We ran GGA-PBEsol on AlMn$_{2}$Ni$_{3}$S$_{8}$ [R$\bar{3}$m, No. 166] and found that its formation enthalpy is -0.59 eV per atom.
We ran optPBE-vdW on Fe4GaAlN2 [P-6m2] and found that its formation enthalpy is -0.13 eV per atom.
When PbS$_{4}$Tl$_{2}$Zn$_{2}$ [C2/m, No. 12] is calculated with HSE06 hybrid DFT, the formation enthalpy is -0.59 eV per atom.
When Ga$_{5}$IrZr [P4/mmm, No. 123] is calculated with r2SCAN meta-GGA, the formation enthalpy is -0.53 eV per atom.
We ran r2SCAN meta-GGA on HgMg$_{2}$Te$_{5}$Zn$_{2}$ [R3m, No. 160] and found that its formation enthalpy is -0.67 eV per atom.
When MoTiTe4 [P-6m2] is calculated with PET-OMAD-S (machine-learned potential) (remark: doubtful: it includes the strain energy of another functional's geometry), the formation enthalpy is -0.42 eV per atom.
We ran MS2 on KSbSeTe [R3m] (remark: doubtful: it includes the strain energy of another functional's geometry) and found that its formation enthalpy is -0.61 eV per atom.
When CaMnF6 [C2/m] is calculated with RPA@r2SCAN, the formation enthalpy is -3.08 eV per atom.
We ran GGA-PBEsol on AgBi$_{2}$F$_{8}$ [C2/m, No. 12] and found that its formation enthalpy is -2.01 eV per atom.
We ran HSE06 hybrid DFT on PdPt2Al [P4/mmm] (remark: doubtful: it includes the strain energy of another functional's geometry) and found that its formation enthalpy is -0.80 eV per atom.
When Ge$_{4}$NiPt [P2$_{1}$2$_{1}$2, No. 18] is calculated with rMS-RPBEl, the formation enthalpy is -0.29 eV per atom.
We ran HSE06 hybrid DFT on C$_{13}$P$_{2}$ [R$\bar{3}$m, No. 166] (remark: doubtful: it includes the strain energy of another functional's geometry) and found that its formation enthalpy is 0.79 eV per atom.
When Rh3Co4Pt [Pmm2] is calculated with r2SCAN meta-GGA, the formation enthalpy is -0.02 eV per atom.
We ran r2SCAN meta-GGA on CdS$_{2}$Se$_{4}$Zn$_{5}$ [P1, No. 1] and found that its formation enthalpy is -0.86 eV per atom.
We ran MACE-MPA-0 (machine-learned potential) on Ag$_{2}$BaGeSSe$_{3}$ [Cm, No. 8] and found that its formation enthalpy is -0.73 eV per atom.
We ran GGA-PBEsol on In5BAlP7 [R3m] and found that its formation enthalpy is -0.09 eV per atom.
When GaLi$_{5}$Mn$_{2}$ [Pbam, No. 55] is calculated with GGA-PBEsol, the formation enthalpy is 0.19 eV per atom.
We ran PET-MAD-S 1.6 (machine-learned potential) on AuCaLaSSe$_{2}$ [Cmcm, No. 63] and found that its formation enthalpy is -1.72 eV per atom.
When BGaN$_{2}$ [C2/m, No. 12] is calculated with SevenNet-0 (machine-learned potential) (remark: doubtful: it includes the strain energy of another functional's geometry), the formation enthalpy is -0.50 eV per atom.
We ran r2SCAN meta-GGA on Hg$_{3}$MgSeTe$_{3}$ [R3m, No. 160] and found that its formation enthalpy is -0.46 eV per atom.
We ran DFT-LDA on Ti3SnN [Cmcm] (remark: doubtful: it includes the strain energy of another functional's geometry) and found that its formation enthalpy is -1.22 eV per atom.
When MoNb$_{2}$ReTe$_{8}$ [P3m1, No. 156] is calculated with rVV10, the formation enthalpy is -0.16 eV per atom.
When Pd$_{5}$Ti$_{3}$ [P4/mmm, No. 123] is calculated with DFT-LDA (remark: doubtful: it includes the strain energy of another functional's geometry), the formation enthalpy is -0.62 eV per atom.
When SnTeSe [P3m1] is calculated with PBEsol+D3(BJ) (remark: doubtful: it includes the strain energy of another functional's geometry), the formation enthalpy is -0.20 eV per atom.